InGaZnO4 in the amorphous phase, O atom (bonded to 1 In, 1 Ga and 1 Zn; 3.11 Å from the defect) at interstitial H (charge -1; as H on metal; nearest metals Zn at 1.7 Å, Ga at 1.7 Å, Zn at 2.7 Å, Ga at 3.2 Å and Ga at 3.2 Å) by LAK on r²SCAN geometries (remark: such values missed their lab check; a learned potential made the glass; usually not the lowest form at this charge) => quadrupole coupling C_Q of ¹⁷O 4.48 MHz